Calculated properties

Crystal & Symmetry & System & Method & Ionisation energy [eV] \\
\hline
Cs2I3Rb(1 1 0) surface & I4/mmm & film 3.8 angstroms in thickness & PBEsol & 5.41 \\